Calculated properties

| Formula | Symmetry | System | Functional | Remark | Result |
|---|---|---|---|---|---|
| bare Mo(110) versus methylated amorphous SiO2 (a model of SiOCH), with 2.8 Si-CH3 and 1.4 OH per nm² | - | initial uptake of MoCl5 after the inhibitor ethanol (100 Pa; a full layer wherever it stays), precursor pressure at the surface 10 Pa | transition-state theory on rev-vdW-DF2//r²SCAN+rVV10 (no better than guessing on published processes) | this method missed its lab check on sticking probabilities; first steps on ideal surfaces, not a film's selectivity; one patch of a glass that a learned potential made; the slab may have a lower form; this approach missed its lab check on selectivity; uptake on Mo(110) is rough; uptake on SiOCH is rough | log10 of the uptake rate on Mo(110) over that on SiOCH (250 °C) 4.2; log10 of the uptake rate on Mo(110) over that on SiOCH (400 °C) 4.3; log10 of the uptake rate on Mo(110) over that on SiOCH (550 °C) 4.4 |
| single gas-phase pair of neutral Kr and Cd atoms | - | lowest-lying state found, classical elastic scattering, repulsive part of the interaction, vs. relative kinetic energy | scalar-relativistic PBE0 | not checked against measurements | momentum-transfer cross section (at 100 eV) 4.93 Å²; momentum-transfer cross section (at 300 eV) 3.09 Å²; momentum-transfer cross section (at 1000 eV) 1.74 Å²; momentum-transfer cross section (at 3000 eV) 0.907 Å² |
| amorphous phase of InGaZnO4 (270 K/ps quench) | - | O atom (bonded to 2 In and 1 Zn; 2.76 Å from the defect) at an O vacancy (charge +2; the missing O was bonded to 2 In and 1 Ga; nearest metals In at 2.6 Å, In at 2.6 Å, Zn at 2.8 Å, In at 2.9 Å and Ga at 3.1 Å) | LAK on r²SCAN geometries | such values missed their lab check; a learned potential made the glass | quadrupole coupling C_Q of ¹⁷O 5.69 MHz |
| hydroxylated rutile SnO2(110), with 4.7 terminal OH and 4.7 bridging OH per nm², after adsorbing 3.1 HCl per nm² | - | reaction HCl(g) → HCl(surface, split or whole), 1.29 nm² cell | rev-vdW-DF2//r²SCAN+rVV10 | not checked against measurements; sensitive to the slab's thickness | mean reaction energy (from zero up to this coverage) -0.98 eV; mean reaction energy (from 1.6 per nm² up to this coverage) -0.88 eV |
| amorphous In-Ga-Zn oxide (In:Ga:Zn = 2:1:1) | - | O atom (bonded to 3 In and 1 Zn; 3.02 Å from the defect) at an O vacancy (charge +2; the missing O was bonded to 2 In and 2 Ga; nearest metals In at 2.2 Å, In at 2.5 Å, Ga at 2.5 Å, Ga at 2.6 Å and In at 3.0 Å) | DFT (r2SCAN) | not checked against measurements; a learned potential made the glass; includes a lasting rearrangement of the glass; without the cell's charged background, about 0.2 eV higher per unit of positive charge; with the core hole its sign may differ | initial-state O 1s binding-energy shift (relative to its element's mean in the defect-free film) 0.02 eV; initial-state O 1s binding-energy shift (relative to the same atom without the defect) 0.07 eV |
| oxygen-vacancy–nitrogen complex near the interface of an amorphous HfO2 film on amorphous InGaZn4O7 | - | 0.6 Å into the a-InGaZn4O7 from interface 1 | DFT (r2SCAN) | one site in one model; a nearby site is lower; a lower state of another sort isn't counted; includes a wider rearrangement of the stack; a lower structure may be missing; not checked against measurements | binding energy (positive if bound) relative to a free N atom (Fermi level at the VBM of amorphous InGaZn4O7) 1.76 eV; binding energy (positive if bound) relative to a free N atom (Fermi level at mid-gap of amorphous InGaZn4O7) 2.42 eV; binding energy (positive if bound) relative to a free N atom (Fermi level at the CBM of amorphous InGaZn4O7) 4.11 eV |
| CdTe (cadmium telluride) | - | H_i center, charge +1, C3v symmetry, local vibrational mode: the highest of 2, mainly a stretch of Te-H | DFT (r2SCAN) | - | anharmonic fundamental wavenumber (along this mode alone) 1919 cm-1; anharmonic first-overtone wavenumber 3758 cm-1; anharmonic fundamental wavenumber (with D in place of H) 1380 cm-1; anharmonic H/D wavenumber ratio 1.391; anharmonic change of the wavenumber (from the harmonic one) -4.4 % |
| AlN (aluminum nitride) | P6_3mc | shear displacement by [0001] across the (10-10) plane, slip between atomic layers separated by 1.79 Å | DFT (r2SCAN) | not checked against measurements; a relaxation didn't converge; the crystal came apart on this path, so it's no barrier to slip | unstable stacking fault energy (relaxed only along the normal) 5402 mJ/m²; fraction of the slip at the energy's maximum (relaxed only along the normal) 0.44; greatest restoring stress (relaxed only along the normal) 48.52 GPa |
| adsorbate-free (111) surface of CoSi2 with Si/Co/Si as its top three atomic layers | - | O atom (bonded to C; O-C 1.18 Å) of intact adsorbed CoCp(CO)2, areal coverage of 0.91 per square nanometer | r²SCAN on r²SCAN+rVV10 geometries | partly dissociated, with a bond stretched by over 18% | Bader charge of O (ground state) -1.17 e; Bader charge of O (with the core hole, counting its charge) -0.76 e; adsorbate's gain of Bader electrons with the core hole (which overstates the charge transfer) 0.88 |
| wurtzite-type AlN with scandium substituted on 16.7% of the cation sites | - | (0001) film, equibiaxial strain +3%, one SQS realization (Al40Sc8N48), single polarization domain | r²SCAN+rVV10 | not checked against measurements | piezoelectric constant d33,f of a clamped film (along its normal) 14.02 pm/V |
| the reaction CO2* → CO* + O* on Al-terminated Al3Ti(110) | - | - | rev-vdW-DF2 | - | O-C distance in the transition state (breaking bond) 1.66 Å; magnitude of the transition state's imaginary frequency (rigid slab) 241 cm-1; net Bader charge on the adsorbate in the transition state -2.08 e; zero-point correction to the forward barrier -0.05 eV |
| the aqueous cleavage of the Si-Si bond of Si(SiH3)2(OH)-SiH3 (a cluster model of silicon) by acid hydrolysis with H3O⁺ | - | 3 further explicit waters, etchant at 1 mol/L, direct path with no adduct | ωB97M-V/C-PCM//B3LYP-D4 | this method missed its lab check; the change with temperature is unreliable; probably too high, as the hydronium must stay beside the bond | log10 of the Eyring rate per bond in s⁻¹ (80 °C, 1 mol/L of etchant) -16.3; log10 of the Eyring rate per bond in s⁻¹ (160 °C, 1 mol/L of etchant) -13.0 |
| bare Cu(111) | - | P atom (bonded to 3 C, and to Cu of the surface) of intact adsorbed PMe3, coverage 1.14 per nm² | r²SCAN on r²SCAN+rVV10 geometries | - | Bader charge of P (ground state) 1.68 e; Bader charge of P (with the core hole, counting its charge) 0.37 e; adsorbate's gain of Bader electrons with the core hole (which overstates the charge transfer) 0.61 |
| bare Ru(0001) surface relative to amorphous SiO2 with 4.1 OH nm⁻² | - | initial uptake of (2,4-dimethylpentadienyl)(ethylcyclopentadienyl)ruthenium after the inhibitor acetic acid (100 Pa; a full layer wherever it stays), precursor pressure at the surface 10 Pa | transition-state theory on optB88-vdW//r²SCAN+rVV10 (no better than guessing on published processes) | r2SCAN+rVV10 missed its lab check on sticking probabilities; first steps on ideal surfaces, not a film's selectivity; one patch of a glass that a learned potential made; the slab has a lower form; this approach missed its lab check on selectivity; uptake on Ru(0001) is rough; uptake on SiO2 is rough | log10 of the uptake rate on Ru(0001) over that on SiO2 (150 °C) -29.4 |
| F interstitial in amorphous In-Ga-O (In:Ga = 1:1) | - | mean over sites, Fermi level at the conduction band minimum, against ½F2 | HISS | a learned potential made the glass; not checked against measurements | formation energy (charge -1) -3.61 eV |
| amorphous In-Ga-Zn oxide (In:Ga:Zn = 2:3:1) | - | In atom (bonded to 5 O; 3.84 Å from the defect) at an O vacancy holding one H (charge +1; as H on metal; the missing O was bonded to 1 In and 2 Ga; nearest metals Ga at 1.8 Å, In at 2.2 Å, Ga at 2.9 Å, Ga at 3.4 Å and Ga at 3.6 Å) | LAK on r²SCAN geometries | such values missed their lab check, which had only other elements; a learned potential made the glass; includes a lasting rearrangement of the glass | quadrupole coupling C_Q of ¹¹⁵In -114 MHz |
| Sn-for-S substitution in a freestanding 1T-phase HfS2 monolayer | - | - | r²SCAN+rVV10 | depends on the cell's size; such values missed their lab check | transition level above valence band (+1/0) 1.42 eV; transition level below conduction band (+1/0) 0.21 eV; transition level relative to the vacuum level (+1/0) -5.29 eV |
| a-Al2O3 (7.2 OH/nm²) | - | surface Al atom (bonded to 4 O, and to O of the adsorbate; 1.8 Å below the adsorbate-free surface's top heavy atom) beside reacted CF3COOH (split into C2F3O2 (on Al) and H (on O)), areal coverage of 0.90 per square nanometer | HSE06 ΔSCF on r²SCAN+rVV10 geometries | its lab check passed, but had no case like this; one small patch, and a learned potential made the glass; the surface is metastable, as it has a lower form; other products may be lower | core-level Al 2p3/2 binding-energy shift (relative to the substrate's own line) 0.51 eV |
| reaction CH3C(C)C(CH3)CHO* + O* → CH3C(C)C(CH3)CO* + OH* on the Ru(10-15) surface | - | - | harmonic transition-state theory on RPBE//rev-vdW-DF2 | - | log10 of the forward rate constant in s⁻¹ (200 °C, per site at unit coverages) -8.2; log10 of the forward rate constant in s⁻¹ (300 °C, per site at unit coverages) -4.4; log10 of the forward rate constant in s⁻¹ (400 °C, per site at unit coverages) -1.8; log10 of the backward rate constant in s⁻¹ (300 °C, per site at unit coverages) -4.7 |
| O/RuSi(110), CsCl-type substrate, O coverage of 8.3 atoms/nm² after random deposition and anneal | - | mean over 2 configurations, 96 Å² surface unit cell | PBEsol + Boltzmann transport | the same calculation in r2SCAN missed its lab check on pure metals; a wider cell would probably scatter more | diffuseness 1 - p of electron scattering (share of drift momentum lost, 0 if specular) 0.548; added resistivity times thickness per surface of a thick film (averaged over current directions) 17.01 μΩ cm nm; added resistivity times thickness per surface of a thick film (current along [001]) 13.90 μΩ cm nm; added resistivity times thickness per surface of a thick film (current along [1-10]) 20.12 μΩ cm nm |
| elementary step O2* → 2O* on Ir(111) with an O precoverage of 9.7 × 10¹⁴ atoms/cm² | - | surface cell area 1.03 nm² | harmonic transition-state theory on optB88-vdW//rev-vdW-DF2 | the same calculation in rev-vdW-DF2 missed its lab check on clean surfaces' barriers; the layer rearranges into a higher form than its reference, and a lower one may exist; the barrier may be too high, as the path starts above the reactants' lowest state; the search may have missed a lower arrangement of the layer | log10 of the forward rate constant in s⁻¹ (200 °C) 9.3; log10 of the forward rate constant in s⁻¹ (300 °C) 9.9; log10 of the forward rate constant in s⁻¹ (400 °C) 10.4 |
| Br/Al(110) with 8.9 Br atoms nm⁻² adsorbed on the originally clean surface | - | 0.90 nm² surface cell | r²SCAN+rVV10 | a rebuilt layer, which a real surface needn't reach; from a provisional projection | mean ICOHP of the intact back bonds to Al before the modification (surface Al bonded to 1 Br of the added atoms) -2.19 eV; mean ICOHP of the intact back bonds to Al after the modification (surface Al bonded to 1 Br of the added atoms) -2.15 eV |
| the aqueous cleavage of the Si-C bond of Si(OH)3-CH2SiH3 (a cluster model of SiC or SiCO) by HF with H3O⁺ | - | 3 further explicit waters, etchant at 1 mol/L, its parts already together, dissociative path | PBE0-D3(BJ)/SMD//B3LYP-D4 | this method missed its lab check | Gibbs energy of the reactant complex relative to the separated reactants (25 °C) 18.8 kJ/mol; Gibbs energy of the first transition state relative to the separated reactants (H transfer, 25 °C) 145.1 kJ/mol; Gibbs energy of the first intermediate relative to the separated reactants (with the bond whole, 25 °C) 132.2 kJ/mol; Gibbs energy of the second intermediate relative to the separated reactants (with the bond broken and nothing in its place, 25 °C) 110.1 kJ/mol; Gibbs energy of the product complex relative to the separated reactants (25 °C) -75.5 kJ/mol |
| SiBr4 adsorbed on bare RuAl(110) | - | coverage 1.00 per nm², intact | vdW-DF2 | at best metastable, as a reacted form is lower in r2SCAN+rVV10 | shortest bond from adsorbate Br to surface Ru 2.93 Å |